{"formula": "4H-silicon carbide", "case": "hydrogen-for-carbon substitution, 4H phase, k site of the C sublattice, net charge -1, off-center relaxation of H, no phonon scattering by free electrons or holes, mean over directions", "xc": "PBEsol (partly with r²SCAN force constants) + T-matrix and Boltzmann transport", "remark": "the same calculation in r2SCAN missed its lab check on dopants that give free carriers; the defect's scattering is probably a little low; rough, as it's largely extrapolated to long waves; from a small supercell, whose images affect the defect strongly; rough, as a distortion around the defect is nearly unstable", "κ_lat(300 K) at a defect concentration of 1×10²¹ cm⁻³ [W/m-K]": 28.7}